DFT results

BaPd₂CSe (P4mm, tetragonal)
functional: PET-MAD-S 1.6 (machine-learned potential)
remark: without LO-TO splitting
highest Γ-point phonon frequency: 370 cm-1

ScGeBi₃Se₇ (P3m1, trigonal), under +3.6% shear between [0001] and [112̄0]
functional: rev-vdW-DF2
calculated Eg (direct): 0.592 eV

cubic CdZrO₃
functional: MACE-MPA-0 (machine-learned potential)
speed of sound (longitudinal, polycrystalline): 6.122 km s⁻¹
polycrystalline transverse sound velocity: 2.780 km s⁻¹
θD^el: 384.1 K

spinel Ni₂GeO₄
functional: DFT (PBEsol)
hole effective mass mh* harmonically averaged over directions: 1.622 m_e
maximum site-projected spin moment: 1.538 μB
expt.: ordered moment 2.2 μB (spinel, for Ni, neutron diffraction)

Cr₂VTe₄ (C2/m, monoclinic), ε_biax = -3% in the (001) plane, all other strains zero
functional: MACE-MPA-0 (machine-learned potential)
energy relative to the unstrained structure: 17.29 meV atom⁻¹
mean in-plane normal stress in the tension-positive convention: -4.066 GPa

GeMo₂SnTe₆ (R3, rhombohedral)
functional: rev-vdW-DF2
total magnetic moment per atom: 0.41 μB per atom

ScB₃N₄ (Pmm2, orthorhombic)
functional: PET-MAD-S 1.6 (machine-learned potential)
remark: doubtful: it includes the strain energy of another functional's geometry
formation energy: -0.62 eV per atom

ordered Si₀.₅Ge₀.₂₅Sn₀.₂₅ (Pm, monoclinic), biaxial ε∥ = +3%, (010) plane
functional: GFN1-xTB (tight binding)
lowest Γ-point phonon frequency excluding acoustic modes (imaginary reported as negative): 30.33 cm-1

Cu₃SnO (P4̄m2, tetragonal)
functional: DFT (PBE)
calculated energy band gap: 0.00 eV

YSc₆GaN₈ (C2/m, monoclinic)
functional: DFT (PBE)
average electron effective mass: 0.24 m_e

HfZrO4 (P21/c)
functional: DFT (PBE)
shortest interatomic distance involving Zr: 2.110 Å

YAlO₃ (R3̄c, rhombohedral)
functional: DFT (PBEsol)
ΔE relative to Pnma: 29.00 meV atom⁻¹

PbTiS₃ (Amm2, orthorhombic)
functional: DFT (PBE)
calculated Eg (direct): 1.071 eV

Mn₂ZrTiO₆ (R3, rhombohedral)
functional: DFT (PBE)
remark: not the ground state
average electron effective mass: 2.14 m_e

HfTa₂Mo₃C₆ (Pm, monoclinic)
functional: DFT (PBEsol)
DOS within ~0.4 eV of EF: 0.404 states/eV per atom

LiCr3O8 (Pnnm), no spin
functional: DFT (PBEsol)
ΔE vs. ferromagnetic start: 241.1 meV per Cr atom